First-principles data

Calculations on monoclinic YI<sub>3</sub> in C2/m with PBE+D3(BJ) yield an average of the 2 shortest interatomic distances from the I site of 3.018 Å.
With PBE+D3(BJ), we obtain for monoclinic As<sub>2</sub>P<sub>5</sub>I<sub>3</sub> in Cm an average of the 2 shortest interatomic distances from the I site of 2.985 Å.